We ran DFT (r2SCAN) on Si at the Σ11 (332) symmetric tilt grain boundary about [1-10] in bcc Mo (solute replacing Mo at 1.9 Å from the GB plane, coverage of 1 atom per 0.93 nm²) (remark: this method missed its lab check) and found that its segregation energy from a substitutional site in bulk Mo (negative if bound) is -0.51 eV.